Computed values

SevenNet-0 (machine-learned potential) gives a neutral vacant Zn site (site 1 of 4) in MgZnO2 (space group Cm) (32-atom cell, from the pure elements) a defect formation energy of 5.49 eV.

PBE gives an isolated sheet of Sn3GeS4Se4 (remark: doubtful) an ionization energy of 6.20 eV.